{"compound": "TiIn", "space_group": "P4/mmm", "method": "r2SCAN", "D_calc [g/cc]": 7.13, "energy of cohesion [eV/atom]": 3.80, "N(EF) [per eV per atom]": 0.69}
{"compound": "cubic KNa₂Sb", "space_group": "Fm3̄m", "method": "PBE", "D_calc [g/cc]": 2.90, "ΔE vs. competing phases [meV/atom]": 5, "energy of cohesion [eV/atom]": 1.87}
{"compound": "PdPtAu2Zn4", "space_group": "P4/mmm", "method": "PBE", "D_calc [g/cc]": 12.99, "ΔE vs. competing phases [meV/atom]": 25, "energy of cohesion [eV/atom]": 2.84, "N(EF) [per eV per atom]": 0.39}
{"compound": "rhombohedral Sr₆Mn₅Re₆O₃₂", "space_group": "R3̄", "method": "r2SCAN", "D_calc [g/cc]": 5.94, "ΔE vs. competing phases [meV/atom]": 53, "energy of cohesion [eV/atom]": 5.58, "N(EF) [per eV per atom]": 0.10}
{"compound": "tetragonal RaBa₂TiS₅", "space_group": "I4/mcm", "method": "r²SCAN+rVV10", "D_calc [g/cc]": 4.70, "ΔE vs. competing phases [meV/atom]": -17, "energy of cohesion [eV/atom]": 5.15}
{"compound": "rhombohedral PbBi₂TeS₃", "space_group": "R3̄m", "method": "r²SCAN+rVV10", "D_calc [g/cc]": 7.16, "ΔE vs. competing phases [meV/atom]": 23, "energy of cohesion [eV/atom]": 3.30, "N(EF) [per eV per atom]": 0.02}
{"compound": "trigonal TeO₂", "space_group": "P3₁21", "method": "r2SCAN", "D_calc [g/cc]": 5.60, "ΔE vs. competing phases [meV/atom]": -61, "energy of cohesion [eV/atom]": 3.71, "measured": "TeO2 (P41212): cohesive energy = 3.57 eV per atom (heats of formation); TeO2 (phase not stated): density = 5.91 g/cm³ (one of two forms listed, form not named)"}
{"compound": "hexagonal Cs₃BO₃", "space_group": "P6₃/m", "method": "PBE", "D_calc [g/cc]": 3.52, "ΔE vs. competing phases [meV/atom]": -109, "energy of cohesion [eV/atom]": 4.41}
{"compound": "cubic MgHfPt₂", "space_group": "Fm3̄m", "method": "r2SCAN", "D_calc [g/cc]": 14.48, "energy of cohesion [eV/atom]": 5.92, "N(EF) [per eV per atom]": 0.44}
{"compound": "orthorhombic SbSBr", "space_group": "Pnma", "method": "PBE", "D_calc [g/cc]": 4.17, "ΔE vs. competing phases [meV/atom]": -21, "energy of cohesion [eV/atom]": 2.83, "measured": "density = 4.94 g/cm³ (298 K, X-ray)"}
{"compound": "Mg6Ni8Zn8Ge7", "space_group": "Fm-3m", "method": "r2SCAN", "D_calc [g/cc]": 6.46, "ΔE vs. competing phases [meV/atom]": 192, "energy of cohesion [eV/atom]": 3.08, "N(EF) [per eV per atom]": 0.35}
{"compound": "tetragonal NaRh₂Si₂", "space_group": "I4/mmm", "method": "PBEsol", "D_calc [g/cc]": 5.93, "N(EF) [per eV per atom]": 0.41}
{"compound": "K4S3", "space_group": "R-3m", "method": "r²SCAN+rVV10", "D_calc [g/cc]": 2.00, "ΔE vs. competing phases [meV/atom]": 84, "energy of cohesion [eV/atom]": 2.95}
{"compound": "tetragonal PtCu₂Au₂", "space_group": "I4/mmm", "method": "r2SCAN", "D_calc [g/cc]": 16.20, "ΔE vs. competing phases [meV/atom]": -9, "energy of cohesion [eV/atom]": 4.17, "N(EF) [per eV per atom]": 0.32}
{"compound": "monoclinic RbVWCl₆", "space_group": "Cm", "method": "r²SCAN+U+rVV10", "D_calc [g/cc]": 3.47, "ΔE vs. competing phases [meV/atom]": 33}
{"compound": "hexagonal Cs₂ThO₃", "space_group": "P6₃/mcm", "method": "r2SCAN", "D_calc [g/cc]": 6.43, "ΔE vs. competing phases [meV/atom]": 110, "energy of cohesion [eV/atom]": 5.21, "measured": "Cs2ThO3 (cubic): density = 6.349 g/cm³ (theoretical (X-ray) density)"}